First-principles data

- TiCo2NiAl2 (#38): PBEsol enthalpy of formation -0.59 eV atom⁻¹
- RbVS2O8 (C2/m): r2SCAN enthalpy of formation -1.96 eV atom⁻¹
- C2CuN2Se2 (#12): r2SCAN+D3(BJ)-ATM enthalpy of formation 0.43 eV atom⁻¹
- W4S6TeSe (#1): PET-OMat-S+D3(BJ) (machine-learned potential) enthalpy of formation -0.78 eV atom⁻¹
- 1T-SnSe2 (P-3m1): HSE06 (remark: doubtful: it includes the strain energy of another functional's geometry) enthalpy of formation -0.38 eV atom⁻¹; vs expt.: formation enthalpy -121.34 kJ/mol
- Mo4Pt5Pd (#123): r2SCAN enthalpy of formation -0.28 eV atom⁻¹
- MgAuP (#194): LDA enthalpy of formation -0.28 eV atom⁻¹
- Sc3ZrAu2 (#123): AM05 (remark: doubtful: it includes the strain energy of another functional's geometry) enthalpy of formation -0.53 eV atom⁻¹
- CsGa6 (Pm-3m): HSE06 (remark: doubtful: it includes the strain energy of another functional's geometry) enthalpy of formation -0.02 eV atom⁻¹
- V2W7 (#164): PET-OMat-S (machine-learned potential) enthalpy of formation -0.08 eV atom⁻¹
- AuTaH6 (#166): HSE06 (remark: doubtful: it includes the strain energy of another functional's geometry) enthalpy of formation 0.48 eV atom⁻¹
- Sc4MoIr3 (#139): r2SCAN (remark: doubtful) enthalpy of formation -0.74 eV atom⁻¹
- KSc2NbO6 (#12): SevenNet-0 (machine-learned potential) enthalpy of formation -2.91 eV atom⁻¹
- Sc2SiSe (R-3m): PBEsol enthalpy of formation -1.22 eV atom⁻¹
- Mg2Zn3S4Se (#44): PBEsol enthalpy of formation -1.00 eV atom⁻¹
- VWRh10 (#44): r2SCAN (remark: doubtful: it includes the strain energy of another functional's geometry) enthalpy of formation -0.21 eV atom⁻¹
- BaSBr (Immm): HSE06 enthalpy of formation -2.04 eV atom⁻¹
- Ti3Te4 (#166): PET-MAD-S 1.6 (machine-learned potential) (remark: doubtful: it includes the strain energy of another functional's geometry) enthalpy of formation -0.55 eV atom⁻¹
- BaLa2Nb2O9 (I4/mmm): WC (remark: doubtful: it includes the strain energy of another functional's geometry) enthalpy of formation -3.13 eV atom⁻¹
- Cr2Ir (#63): MACE-MPA-0 (machine-learned potential) enthalpy of formation -0.03 eV atom⁻¹
- Mo3W5 (#229): r2SCAN enthalpy of formation 0.00 eV atom⁻¹
- Pb5HgSe3Te3 (P3m1): HSE06 enthalpy of formation -0.45 eV atom⁻¹
- Pb4MnSe4Te (I-4): r2SCAN enthalpy of formation -0.62 eV atom⁻¹
- TiFe4Zn (#216): PBEsol (remark: doubtful) enthalpy of formation -0.19 eV atom⁻¹
- MnPd6In (#65): MACE-MPA-0 (machine-learned potential) enthalpy of formation -0.35 eV atom⁻¹
- PbHgSeTe (#156): r2SCAN enthalpy of formation -0.25 eV atom⁻¹
- MgAg2F8 (I422): PBEsol enthalpy of formation -1.66 eV atom⁻¹
- WMoSi3C5 (#160): vdW-DF-cx (remark: doubtful: it includes the strain energy of another functional's geometry) enthalpy of formation 0.20 eV atom⁻¹
- Ti10PdPt (#12): r2SCAN enthalpy of formation -0.28 eV atom⁻¹
- Ta7Cr (#47): MACE-MPA-0 (machine-learned potential) enthalpy of formation 0.03 eV atom⁻¹
- SnPb2STe2 (Imm2): PBEsol enthalpy of formation -0.37 eV atom⁻¹
- Ta3Sb4 (#139): MACE-MPA-0 (machine-learned potential) enthalpy of formation 0.02 eV atom⁻¹